We ran HSE06 hybrid DFT on HgCdGeSe4 (space group I-4, no. 82) and found that its computed minimum direct energy gap is 1.49 eV.
When Nb2In7C (space group R-3m, no. 166) is calculated with r2SCAN meta-GGA, the computed energy gap is 0.00 eV.
When CuGaCl4 (space group P-42c, no. 112) is calculated with r2SCAN+rVV10, the total magnetic moment per atom is 0.00 μB/atom.
When LiSrAs (space group Pnma, no. 62) is calculated with r2SCAN, of the electrons alone, at long wavelengths, the birefringence is 0.053 and the refraction index is 2.764.
We ran r2SCAN meta-GGA on Pr2MgAu4Hg3 (space group R-3m, no. 166) and found that its density ρ is 12.23 g/cm^3 and its density of states at the Fermi energy is 0.62 per eV per atom.
When Li2PtCd (space group F-43m) is calculated with r2SCAN meta-GGA, the α_sol (flat surface) is 28 %, the Q_LSP (−ε′/ε″) at 633 nm is 1.24, the R(633 nm) is 74 %, the light transmittance τv of a layer of thickness 10 nm under daylight illumination is 39 %, the reflectance contrast between polarisations at 633 nm is 0 points and the second-largest principal plasma energy ħω_p as a fraction of the largest is 1.
When CaMg2In (space group Fm-3m, no. 225) is calculated with PET-OMat, harmonic, on a structure that the potential relaxed and DFT didn't, the lowest Γ-point optical phonon frequency from a machine-learned potential (negative if imaginary) is 108 cm⁻¹, the highest Γ-point phonon frequency without LO-TO splitting (machine-learning potential) is 226 cm⁻¹, the lowest phonon frequency at cell-doubling wavevectors from a machine-learning potential (negative if imaginary) is 25 cm⁻¹, the imaginary soft-mode frequency from an ML potential (most negative value, 0 if none) is 0 cm⁻¹, the upper limit of the phonon spectrum predicted by an ML potential is 231 cm⁻¹ and the average phonon frequency from a machine-learning interatomic potential is 138 cm⁻¹.
When Tl2Te3 (space group Pnma) is calculated with r2SCAN meta-GGA, the density ρ is 7.33 g/cm^3 and the cohesion energy is 2.41 eV/atom. In the lab, Tl2Te3 (monoclinic, Cc) shows a density of 7.988 g/cm³ (X-ray density, X-ray diffraction).
We ran r2SCAN meta-GGA on CaF2-type platinum dialuminide and found that its 1/α at 30.4 nm (TDDFT) is 21.2 nm, its 1/α at 58.4 nm (TDDFT) is 15.6 nm, its TD-DFT reflectivity R at λ = 30.4 nm is 0.47 % and its TD-DFT reflectivity R at λ = 58.4 nm is 8.3 %.
When RbGaSe2 (space group C2/c, no. 15) (temperature: 300) is calculated with Boltzmann equation in PET-MAD, on a structure that the potential relaxed and DFT didn't, the κC/(κP + κC) at 300 K (phonon BTE, ML potential) is 12 %, the four-phonon scattering fraction for heat-carrying phonons at 300 K (BTE, MLIP) is 17 % and the Λ50 at 300 K (phonon BTE, MLIP) is 4.0 nm.
When K4CdAs2 (space group R-3m, no. 166) is calculated with r2SCAN meta-GGA, the ion-clamped dielectric constant is 4.73.
We ran r2SCAN meta-GGA on U4PdGa12 (space group Im-3m, no. 229) and found that its volume is 18.8 Å³/atom.